According to G0W0 from r²SCAN, ordered Cs₀.₅K₀.₅Au in Fm3̄m, No. 225 (start: r²SCAN) has a lowest direct r2SCAN+G0W0 bandgap of 2.78 eV and a difference between the direct and fundamental band gaps (G0W0 from r2SCAN) of 1.28 eV. According to r²SCANh, BaGa₂GeS₆ in P1, No. 1 has a calculated band gap of 3.85 eV. As measured, BaGa2GeS6 (trigonal, R3) has a band gap of 3.26 eV. According to r²SCAN, NaCrF₄ in P2₁/c, No. 14 has a V/N of 12.4 Å³ per atom. At the r²SCAN+U level, Mn2CrCl6 in Pnnm shows a max. atomic moment of 4.45 μ_B, a saturation magnetic polarisation J_s of 0.00 T and an energy change from FM to the most stable non-FM ordering of -22.7 meV per magnetic atom. At the GGA-PBE level, Cs₂Li₂GeO₄ in P1̄, No. 2 shows a volumetric mass density of 4.38 g/cm³, a signed distance to the hull of all other phases (positive above) of -23 meV atom⁻¹ and a cohesive energy of the solid of 4.12 eV atom⁻¹. At the GGA-PBEsol level, Zr2CuP in P21/m shows a net magnetization of 0.00 μB per atom. According to r²SCAN, K₂Ge₂O₃ in I2₁3, No. 199 has a ΔH_f of -1.60 eV atom⁻¹. At the r²SCANh level, AgCuMnTe₂ in Cc, No. 9 shows a V/N of 27.1 Å³ per atom. At the r²SCAN level, Ru₂CuBe₃ in P3̄m1, No. 164 shows a shear modulus of 92 GPa and an E-modulus of 242 GPa. According to GGA-PBE, ZrTe₃ in P2₁/m, No. 11 has a volumetric mass density of 6.36 g/cm³, a signed distance to the hull of all other phases (positive above) of -4 meV atom⁻¹, a cohesive energy of the solid of 4.07 eV atom⁻¹ and an electronic DOS g(E_F) of 0.33 per eV per atom. Experiment gives ZrTe3 (P21/m) a density of 6.97 g/cm³. According to HSE06, LiNi₃O₄ in Cmmm, No. 65 has a V/N of 8.8 Å³ per atom. At the r²SCAN level, CsMn₄AsS₃ in I4mm, No. 107 shows a volumetric mass density of 4.19 g/cm³, a signed distance to the hull of all other phases (positive above) of 82 meV atom⁻¹, a cohesive energy of the solid of 3.77 eV atom⁻¹ and an electronic DOS g(E_F) of 0.13 per eV per atom. According to r²SCAN+rVV10, Hf₂Br₆Cl in C2, No. 5 has a ΔH_f of -1.60 eV atom⁻¹. According to r²SCAN, Be2BPN4 in Pc has a volumetric mass density of 3.32 g/cm³, a signed distance to the hull of all other phases (positive above) of 33 meV atom⁻¹ and a cohesive energy of the solid of 5.73 eV atom⁻¹. At the r²SCAN level, TaPb₆SnSe₂ in P3̄m1, No. 164 shows a V/N of 28.1 Å³ per atom. According to r²SCAN, Mg₂CdBi₂ in R3m, No. 160 has a V/N of 32.2 Å³ per atom.